Calculated properties

With PET-OMat-S (machine-learned potential), we obtain for PbSi2C2Sn (P3m1) a volume of 17.1 A^3/atom. Calculations on ordered InP0.25As0.5Sb0.25 (Amm2) (under +4.5% shear between [001] and [100]) with PBEsol yield a strain energy of 5.976 meV per atom and a shear stress of 1.478 GPa. With PBE, we obtain for K6ZnTe4 (P63mc) (-2% biaxial strain in the (0001) plane) a lattice strain perpendicular to the (0001) planes of 2.085 %. With PBE, we obtain for FeNi5 (P-3m1) (at 4 GPa) an a of 2.479 angstrom, a c-axis lattice parameter of 12.18 angstrom, a mass per unit volume of 8.950 g/cm3, a ⟨dNN⟩ of 2.474 angstrom, a shortest center-to-vertex distance in the Fe coordination polyhedron of 2.479 angstrom and a longest Fe–X distance (X = first-shell neighbor) of 2.491 angstrom. With PBE, we obtain for RuCoSi4 (P4/mmm) a volume of 13.9 A^3/atom. With PBE, we obtain for dhcp palladium (+3% (0001) biaxial strain) an a of 2.862 angstrom, a c-axis lattice parameter of 8.905 angstrom, a mass per unit volume of 11.19 g/cm3, a ⟨dNN⟩ of 2.772 angstrom, a shortest center-to-vertex distance in the Pd coordination polyhedron of 2.772 angstrom and a longest Pd–X distance (X = first-shell neighbor) of 2.862 angstrom. Experiment gives unstrained Pd (cubic, Fm-3m) a density of 12 g/cm³ (293 K). With r²SCAN, we obtain for TaNbCN (P-6) a volume of 11.8 A^3/atom. Calculations on Pb3HfTi2O9 (P4mm) with r²SCAN (remark: doubtful: it relaxed to a cell whose proportions differ from the given one's by over 8%) yield a ΔEf of -2.60 eV/atom.